Simulation summary

triclinic Sr2TlInBrCl5 (P1, No. 1) was studied in HSE06 hybrid DFT, where its computed band gap equals 4.53 eV.
Within BEEF-vdW, GaBr2I (P-1) is found to have an energy of formation of -0.94 eV per atom.